Calculated properties

5-layer stack of WS2 in AbA BcB AbA BaB CbC stacking, sites lettered from the bottom, anions in capitals by HSE06 on r2SCAN+rVV10 geometries (remark: not checked against measurements) => V_2 − V_1 (mean electrostatic potential at each layer's atoms, layers numbered from the bottom) -41.4 mV, V_3 − V_2 (mean electrostatic potential at each layer's atoms, layers numbered from the bottom) 48.7 mV, V_4 − V_3 (mean electrostatic potential at each layer's atoms, layers numbered from the bottom) 0.2 mV, V_5 − V_4 (mean electrostatic potential at each layer's atoms, layers numbered from the bottom) 42.0 mV
free pair of neutral carbon and germanium atoms, lowest electronic state found by scalar-relativistic r2SCAN => energy gap between the two lowest electronic configurations found at 1.3 Å 0.84 eV, energy gap between the two lowest electronic configurations found at 1.4 Å 0.14 eV, energy gap between the two lowest electronic configurations found at 1.5 Å 0.42 eV
gallium(III) nitride (GaN), Li interstitial, charge +1, no free-carrier scattering, averaged over directions by PBEsol (partly with r2SCAN force constants) + T-matrix and Boltzmann transport (remark: the same calculation in r2SCAN missed its lab check on dopants that give free carriers; the defect's scattering is probably a little low) => lattice thermal conductivity at room temperature for a defect concentration of 1 × 10¹⁷ cm⁻³ 224 W/m·K, lattice thermal conductivity at room temperature for a defect concentration of 1 × 10¹⁸ cm⁻³ 223 W/m·K, κ_lat(300 K) at a defect concentration of 1×10¹⁹ cm⁻³ 208 W/m·K, phonon thermal conductivity at room temperature and a defect density of 1 × 10²⁰ cm⁻³ 152 W/m·K, κ_lat(300 K) at a defect concentration of 1×10²¹ cm⁻³ 79.5 W/m·K
wurtzite AlN with 8.33% B on the cation sublattice, the B atoms filling neighboring basal planes in turn, stress-free, Al44B4N48 cell by r²SCAN => open-circuit longitudinal sound velocity along the c axis 11.34 km s⁻¹
Ga–Sb bond cleavage in GaCl2(H2O)-SbH2 (a cluster model of GaSb) by HF in aqueous solution, 3 further explicit waters, etchant at 1 mol/L, a path on which the metal first binds the new group by PBE0-D3(BJ)/SMD//B3LYP-D4 (remark: this method missed its lab check; includes the metal's uptake of water; the metal may hold too few waters) => Gibbs energy ΔG of the post-reactive complex relative to the reactants at infinite separation (25 °C) 3.9 kJ mol⁻¹
adsorbed P2 on Al-terminated θ-CuAl2(001) by rev-vdW-DF2 (remark: this method missed its lab check; the surface itself rearranges; some starts fell apart, so it may be short-lived) => formation energy relative to PH3(g) and H2(g) -1.70 eV
aqueous-phase germanium–oxygen bond cleavage by H3PO4 in germanium modeled as the Ge(GeH3)3–OH cluster, 3 further explicit waters, etchant at 1 mol/L, associative path by PBE0-D3(BJ)/SMD//B3LYP-D4 (remark: this method missed its lab check; no saddle was found, so a constrained structure stands in for it) => Gibbs free energy of the first transition state (Ge-O bond formation) relative to the separated reactants at 25 °C 52.1 kJ mol⁻¹
an isolated pair of neutral He and Ru atoms, lowest electronic state found, classical scattering by the repulsive part of the potential, by centre-of-mass energy by scalar-relativistic PBE0 (remark: not checked against measurements) => momentum-transfer cross section at 100 eV 1.52 Å², momentum-transfer cross section at 300 eV 0.795 Å², momentum-transfer cross section at 1000 eV 0.331 Å², momentum-transfer cross section at 3000 eV 0.117 Å²
a-InGaZnO4 obtained at a quenching rate of 3 K ps⁻¹, O atom (bonded to 1 In, 1 Ga and 2 Zn; 3.91 Å from the defect) at interstitial H (charge -1; as H on metal; nearest metals Ga at 1.7 Å, Zn at 1.9 Å, Ga at 2.4 Å, Ga at 2.6 Å and Ga at 3.2 Å) by HSE06 on r2SCAN geometries (remark: such values missed their lab check; a learned potential made the glass; usually not the lowest form at this charge) => ¹⁷O quadrupole coupling constant (C_Q) -2.96 MHz
gas-phase dissociation AlBr3(OMe2) → AlBr2(OMe2) + Br by PBE0-D3(BJ)//ωB97X-D3(BJ) (remark: not checked against measurements) => bond dissociation energy at 0 K 4.44 eV
the transition state in the aqueous oxidation of the Ge-H bond of GeH(GeH3)2-H (a cluster model of germanium) by H2O2, 1 further explicit water, etchant at 1 mol/L, one-step oxidation; at this point: Ge-O forms, H-O forms, Ge-H breaks and O-O breaks by B3LYP-D4/C-PCM => Ge–H distance to the leaving group 1.684 Å, magnitude of the imaginary vibrational frequency 857 cm-1, interatomic distance r(Ge-O) for the developing bond 2.947 Å, attack angle relative to the bond to the leaving group 8 °
amorphous 4:1:1 indium-gallium-zinc oxide, O atom (bonded to 3 In and 1 Zn at 2.01 to 2.44 Å), defect-free, quenched sample 4 by r2SCAN with semicore states (remark: such values missed their lab check; a learned potential made the glass) => ¹⁷O quadrupole coupling constant (C_Q) 3.91 MHz